AlB2-type lutetium diboride, (11-20) slab, 11.3 Å film by rev-vdW-DF2 (remark: doubtful) -> D(E) averaged from about 0.2 eV below to about 0.2 eV above EF 0.353 states/eV per atom
ScV4N5 (scandium vanadium nitride) (P4/mmm) by GGA-PBE -> D(E) averaged from about 0.4 eV below to about 0.4 eV above EF 0.593 states/eV per atom